Calculations on Tb2MgS4 in Fd-3m with DFT-r2SCAN yield a formation energy of -2.18 eV per atom.

With r2SCAN+rVV10, we obtain for Ge2WSe7 in Pc a formation energy of -0.32 eV per atom.